Calculations on YSi$_{2}$ (I4$_{1}$/amd) (on the lattice of USi2) with LAK yield a calculated bandgap energy of 0.00 eV. Experimentally, unstrained YSi2 (phase not stated) has a band gap of 0 eV (metallic, no gap).